According to DD-PBE0, amorphous InGaZnO4 with one O atom replaced by N (at an O site originally bonded to Zn at 1.97 Å, In at 2.06 Å, In at 2.20 Å, In at 2.21 Å) (remark: a learned potential made the glass; not checked against measurements, and a related check on crystals missed; a single hole may be bound too weakly; one site in one model) has a transition level below conduction band (+1/0) of 2.14 eV, a transition level below conduction band (0/-1) of 1.54 eV, a transition level above valence band (+1/0) of 1.19 eV and a transition level above valence band (0/-1) of 1.79 eV.